r²SCAN+rVV10 gives a 6-atom Au cluster on bare CoSi2(111), ending in a Si-Co-Si trilayer (lowest heaped or upright form) (remark: the heaped form may be barely stable, or a saddle) a shortest Au-Au distance within the cluster of 2.73 Å, a shortest distance to a surface Si atom of 2.43 Å, a net Bader charge on the cluster of -1.71 e, a net Hirshfeld spin moment on the cluster of 0.0 μB and an adhesion energy against the free cluster frozen in this shape (positive if bound) of 11.63 eV.